formula & space group & case & functional & remark & result \\
\hline
tin silicide SnSi$_5$ & P3m1, No. 156 & phosphorus substitutional on silicon (site 2 of 5), 1 of 20 replaced & DFT-LDA & - & substitution energy 0.29 eV \\
intermetallic W$_3$Au & Fm$\bar{3}$m, No. 225 & - & TPSS & doubtful: the cell and its end members may not have kept one structure & energy of mixing from W and Au in the Im-3m structure 559.4 meV/atom \\